Simulation summary

We ran PET-OMAD-S (machine-learned potential) on hafnon (hafnium(IV) silicate) (ε_[110] = +1.5%, uniaxial) and found that its energy relative to the unstrained cell is 1.238 meV/atom and its uniaxial stress, positive in tension is 2.466 GPa.
We ran MACE-MPA-0 (machine-learned potential) on rhombohedral hafnium tantalum vanadium carbide HfTa₂VC₃ (R3m, rhombohedral) (under biaxial strain of +2% in the (0001) plane, other dimensions fixed) and found that its energy relative to the unstrained cell is 18.67 meV/atom and its mean in-plane stress, positive in tension is 11.89 GPa.